Relaxed structures from a DFT study of the aqueous cleavage of the Ge-O bond of Ge(OH)2F-OGe(OH)3 (a cluster model of GeO2) by HF2⁻; 3 further explicit waters

They can include metastable forms and fragments. Learned potentials proposed many of the starting structures.

An intermediate (3 F, 2 Ge, 12 H and 9 O atoms, charge -1, singlet), relaxed in B3LYP-D4 in a continuum of water:
26
pbc="F F F"
O -1.916 1.365 -2.157
Ge -0.387 1.026 -1.317
O 0.8 0.952 -2.62
O 0.022 2.332 -0.152
O -0.42 -0.442 -0.351
Ge -1.857 -1.177 0.59
O -2.498 -2.223 -0.771
O -1.313 -0.035 2.206
F -3.178 -1.751 1.713
F -2.917 0.29 0.153
F -0.723 -2.447 1.271
O 2.086 -0.904 0.546
O 1.015 1.138 2.127
O 3.236 0.284 -1.629
H -2.639 1.116 -1.547
H 1.712 0.724 -2.29
H 0.283 3.161 -0.584
H -1.93 -2.116 -1.549
H -0.387 0.387 2.195
H 1.148 -0.903 0.221
H 2.27 -1.809 0.837
H 2.933 -0.222 -0.835
H 1.575 0.434 1.732
H 0.791 1.713 1.36
H -1.39 -0.525 3.041
H 3.683 -0.367 -2.19

An intermediate (3 F, 2 Ge, 12 H and 9 O atoms, charge -1, singlet), relaxed in B3LYP-D4 in a continuum of water:
26
pbc="F F F"
O -1.41 -1.277 2.781
Ge -0.036 -1.063 1.687
O 1.362 -1.602 2.633
O -0.213 -2.049 0.182
O 0.162 0.561 1.058
Ge -1.192 1.547 0.187
O 0.096 2.325 -0.865
O -2.484 0.538 1.059
F -1.19 2.861 1.46
F 0.636 -0.137 -3.203
F -2.519 2.398 -0.791
O 2.718 0.615 0.104
O -1.333 0.009 -1.326
O 1.864 -1.337 -1.546
H -2.115 -0.707 2.394
H 2.182 -1.6 2.113
H -0.469 -2.974 0.333
H -0.334 2.957 -1.459
H -3.312 0.541 0.557
H -0.683 0.132 -2.056
H 1.801 0.748 0.457
H 1.168 -1.737 -0.973
H 1.201 -0.673 -2.493
H -1.102 -0.866 -0.94
H 2.923 1.426 -0.384
H 2.279 -0.636 -0.968
